Crystal	System	Method	Remark	¹⁷O quadrupole coupling constant (C_Q) [MHz]	EFG tensor asymmetry
amorphous InGaZnO4 of low density (5.53 g/cm³)	O atom (bonded to 2 In and 2 Ga; to 1 In and 2 Ga without the defect; 2.77 Å from the defect) at interstitial H (charge -1; as H on metal; nearest metals Ga at 1.7 Å, Zn at 1.8 Å, Zn at 2.1 Å, Zn at 3.3 Å and Ga at 3.7 Å)	r²SCAN	such values missed their lab check; a learned potential made the glass; usually not the lowest form at this charge; includes a lasting rearrangement of the glass; the sign means little, as η is near 1	2.87	0.95